Cl$_3$F$_3$Mn$_2$Na$_2$ (space group R32); r²SCAN+U; absolute value of eQV_zz/h at the manganese nucleus 2.60 MHz; highest Mn NQR frequency 0.780 MHz; principal EFG component V$_{zz}$ at the Cl site 6.48 ×10²¹ V/m²; electric field gradient asymmetry η at the chlorine nucleus 0.18; absolute value of eQV_zz/h at the chlorine nucleus 12.8 MHz; highest Cl NQR frequency 6.43 MHz
Na3In3GeI8 (space group R-3m); r²SCAN+rVV10; absolute value of eQV_zz/h at the indium nucleus 35.7 MHz; highest In NQR frequency 5.74 MHz; principal EFG component V$_{zz}$ at the Ge site -0.035 ×10²¹ V/m²; electric field gradient asymmetry η at the germanium nucleus 0.00; absolute value of eQV_zz/h at the germanium nucleus 0.166 MHz; highest Ge NQR frequency 0.028 MHz
CuRh$_3$Sb$_4$Sr$_2$ (space group P-4m2); r2SCAN meta-GGA; absolute value of eQV_zz/h at the copper nucleus 2.00 MHz; highest Cu NQR frequency 1.00 MHz
AsB$_2$Fe$_5$ (space group I4/mcm); r2SCAN meta-GGA; absolute value of eQV_zz/h at the arsenic nucleus 59.6 MHz; highest As NQR frequency 29.8 MHz